Task: estimate the PBEsol+SOC result for the (0001) surface of Ir4Co (space group R-3m) (10.8 Å film).
Answer: electronic DOS in a window of about ±0.2 eV centered on the Fermi energy 1.254 states/eV per atom, max. atomic spin moment m$_{s}$ 1.465 μ_B and maximum on-site orbital magnetic moment (absolute value) 0.095 μ_B

Q: What does GGA-PBEsol give for the (110) surface of HfO2 (space group C2/m) (8.9 Å film)?
A: The surface energy σ is 0.91 J/m².

Q: What does r²SCAN give for the (11-20) intermetallic Ba$_{2}$CaAu surface (space group #160) (8.9 Å thick)?
A: The vacuum work function is 2.32 eV.

Q: What does vdW-DF3-opt2 give for a slab model of the (100) surface of intermetallic HfZrMo (thickness of about 8 Å, with substitution of the outermost Zr by Ti)?
A: The vacuum work function is 3.71 eV.

Q: What does GGA-PBEsol give for neutral interstitial hydrogen in Ba$_{2}$Ti$_{5}$O$_{9}$ (barium titanium oxide) (space group #123) (supercell of 32 atoms)?
A: The electronic DOS in a window of about ±0.4 eV centered on the Fermi energy is 0.319 states/eV per atom.

Task: estimate the PBEsol+D3 result for the (100) ordered InP$_{0.25}$As$_{0.75}$ surface (space group #31) (8.5 Å thick) (remark: doubtful: it includes the strain energy of another functional's geometry).
Answer: surface energy σ 0.72 J/m²

Task: estimate the WC result for the (0001) surface of Sn (space group P63/mmc) (22.7 Å film, hydrogen-capped).
Answer: vacuum work function 4.46 eV

Q: What does DFT-LDA give for tetragonal AlPt$_{3}$ (space group #127)?
A: The electronic DOS in a window of about ±0.4 eV centered on the Fermi energy is 0.543 states/eV per atom.